At the harmonic transition-state theory on r²SCAN+rVV10//rev-vdW-DF2 level, N2H4* → NH2NH* + H* on Ru(0001) precovered with 9.8 NH/nm² (1.02 nm² of surface per periodic cell) (remark: the same calculation in rev-vdW-DF2 missed its lab check on clean surfaces' barriers; the layer rearranges into a higher form than its reference, and a lower one may exist) shows a log10 of the rate constant of the forward reaction in s⁻¹ at 200 °C of 2.5, a log10 of the rate constant of the forward reaction in s⁻¹ at 300 °C of 4.4, a log10 of the rate constant of the forward reaction in s⁻¹ at 400 °C of 5.8, a log10 of the reverse rate coefficient in s⁻¹ per surface site at 300 °C, for unit coverages of the reacting species of 7.0 and a log10 of the reactive sticking probability at 300 °C, assuming no blocking by the layer of -4.3.
At the harmonic transition-state theory on r²SCAN+rVV10//rev-vdW-DF2 level, the reaction Al(CH3)F2* → Al(CH3)F* + F* on Al-terminated γ-TiAl(110) (remark: the same calculation in rev-vdW-DF2 missed its lab check on barriers; the slab's lower magnetic state isn't used) shows a log10 of the rate constant of the forward reaction in s⁻¹ at 200 °C of 5.5, a log10 of the rate constant of the forward reaction in s⁻¹ at 300 °C of 6.9, a log10 of the rate constant of the forward reaction in s⁻¹ at 400 °C of 7.8, a log10 of the reverse rate coefficient in s⁻¹ per surface site at 300 °C, for unit coverages of the reacting species of 10.8 and a log10 of the reaction probability per incident gas molecule at 300 °C of 0.0.
At the harmonic transition-state theory on r²SCAN+rVV10//rev-vdW-DF2 level, the reaction (Cp)* → CHCHCHCHCH* on Si-terminated TaSi2(10-12) (remark: the same calculation in rev-vdW-DF2 missed its lab check on barriers) shows a log10 of the rate constant of the forward reaction in s⁻¹ at 200 °C of 1.6, a log10 of the rate constant of the forward reaction in s⁻¹ at 300 °C of 3.5, a log10 of the rate constant of the forward reaction in s⁻¹ at 400 °C of 4.9 and a log10 kb(300 °C) in s⁻¹, backward reaction of 2.0.
According to harmonic transition-state theory on r²SCAN+rVV10//rev-vdW-DF2, the reaction CoH(PF3)4* + H* → Co(PF3)4* + H2* on Al/Co-terminated CoAl(110) (remark: the same calculation in rev-vdW-DF2 missed its lab check on barriers; only an estimate, as no saddle converged; the slab's lower magnetic state isn't used) has a log₁₀(k1/s⁻¹), forward step, per site with θ = 1 for each adsorbed reactant, T = 200 °C of 5.0, a log₁₀(k1/s⁻¹), forward step, per site with θ = 1 for each adsorbed reactant, T = 300 °C of 6.3, a log₁₀(k1/s⁻¹), forward step, per site with θ = 1 for each adsorbed reactant, T = 400 °C of 7.3 and a log10 of the reverse rate coefficient in s⁻¹ per surface site at 300 °C, for unit coverages of the reacting species of 0.3.
At the harmonic transition-state theory on r²SCAN+rVV10//rev-vdW-DF2 level, the surface reaction CH2CH(O)CHC_ads → CHCH(O)CHC_ads + H_ads on single-crystal Ir(111) (remark: the same calculation in rev-vdW-DF2 missed its lab check on barriers) shows a log10 of the rate constant of the forward reaction in s⁻¹ at 200 °C of 6.9, a log10 of the rate constant of the forward reaction in s⁻¹ at 300 °C of 8.0, a log10 of the rate constant of the forward reaction in s⁻¹ at 400 °C of 8.8 and a log10 of the reverse rate coefficient in s⁻¹ per surface site at 300 °C, for unit coverages of the reacting species of 9.6.
At the harmonic transition-state theory on RPBE//rev-vdW-DF2 level, the reaction Al(hfac)I* → Al(hfac)* + I* on Al-terminated θ-CuAl2(001) (hfac: hexafluoroacetylacetonate) shows a log10 of the rate constant of the forward reaction in s⁻¹ at 200 °C of 6.3, a log10 of the rate constant of the forward reaction in s⁻¹ at 300 °C of 7.6, a log10 of the rate constant of the forward reaction in s⁻¹ at 400 °C of 8.4 and a log10 of the reverse rate coefficient in s⁻¹ per surface site at 300 °C, for unit coverages of the reacting species of 12.4.
At the harmonic transition-state theory on optB88-vdW//rev-vdW-DF2 level, *Mo(NH3)Cl2 → *Mo(HCl)(NH2)Cl on β-Mo2N(001) (Mo/N termination) (remark: the same calculation in rev-vdW-DF2 missed its lab check on barriers) shows a log10 of the rate constant of the forward reaction in s⁻¹ at 200 °C of -4.0, a log10 of the rate constant of the forward reaction in s⁻¹ at 300 °C of -1.1, a log10 of the rate constant of the forward reaction in s⁻¹ at 400 °C of 1.0 and a log10 kb(300 °C) in s⁻¹, backward reaction of 9.5.
At the harmonic transition-state theory on optB88-vdW//rev-vdW-DF2 level, OH(ads) → H(ads) + O(ads) on Mo(110) with 10.7 O atoms per nm² preadsorbed (1.12 nm² of surface per periodic cell) (remark: the same calculation in rev-vdW-DF2 missed its lab check on clean surfaces' barriers; the layer has a lower arrangement that the search missed) shows a log10 of the rate constant of the forward reaction in s⁻¹ at 200 °C of 1.0, a log10 of the rate constant of the forward reaction in s⁻¹ at 300 °C of 3.1 and a log10 of the rate constant of the forward reaction in s⁻¹ at 400 °C of 4.6.
According to harmonic transition-state theory on r²SCAN+rVV10//rev-vdW-DF2, the reaction Ta(N(CH3)2)3(NH2)* + H* → Ta(N(CH3)2)2(NH2)* + HN(CH3)2* on N-terminated ε-TaN(10-11) (remark: the same calculation in rev-vdW-DF2 missed its lab check on barriers) has a log₁₀(k1/s⁻¹), forward step, per site with θ = 1 for each adsorbed reactant, T = 200 °C of -10.1, a log₁₀(k1/s⁻¹), forward step, per site with θ = 1 for each adsorbed reactant, T = 300 °C of -6.0, a log₁₀(k1/s⁻¹), forward step, per site with θ = 1 for each adsorbed reactant, T = 400 °C of -3.1 and a log10 of the reverse rate coefficient in s⁻¹ per surface site at 300 °C, for unit coverages of the reacting species of -3.7.
At the harmonic transition-state theory on optB88-vdW//rev-vdW-DF2 level, the reaction Ru(Me-amd)(CO)* → Ru(Me-amd)* + CO* on Ru/Si-terminated CsCl-type RuSi(110) (Me-amd: N,N'-dimethylacetamidinate) (remark: the same calculation in rev-vdW-DF2 missed its lab check on barriers) shows a log10 of the rate constant of the forward reaction in s⁻¹ at 200 °C of 2.6, a log10 of the rate constant of the forward reaction in s⁻¹ at 300 °C of 4.3, a log10 of the rate constant of the forward reaction in s⁻¹ at 400 °C of 5.5 and a log10 of the reverse rate coefficient in s⁻¹ per surface site at 300 °C, for unit coverages of the reacting species of 8.3.
According to harmonic transition-state theory on rev-vdW-DF2, the reaction chain-C6* → CCCCC* + C* on Si-terminated tetragonal MoSi2(112) (chain-C6: a chain of bare carbon atoms) (remark: this method missed its lab check on barriers; the surface itself rearranges; only an estimate, as no saddle converged) has a log10 of the rate constant of the forward reaction in s⁻¹ at 200 °C of -6.2, a log10 of the rate constant of the forward reaction in s⁻¹ at 300 °C of -2.7, a log10 of the rate constant of the forward reaction in s⁻¹ at 400 °C of -0.2 and a log10 of the reverse rate coefficient in s⁻¹ per surface site at 300 °C, for unit coverages of the reacting species of 4.2.
According to harmonic transition-state theory on RPBE//rev-vdW-DF2, *SiH3N(CH3)2 → *N(CH3)2 + *SiH3 on the Si-terminated (111) facet of CoSi2 (remark: the surface itself rearranges; only an estimate, as no saddle converged) has a log10 of the rate constant of the forward reaction in s⁻¹ at 200 °C of 7.2, a log10 of the rate constant of the forward reaction in s⁻¹ at 300 °C of 8.2, a log10 of the rate constant of the forward reaction in s⁻¹ at 400 °C of 8.9, a log10 of the reverse rate coefficient in s⁻¹ per surface site at 300 °C, for unit coverages of the reacting species of 3.4 and a log10 of the reaction probability per incident gas molecule at 300 °C of -11.3.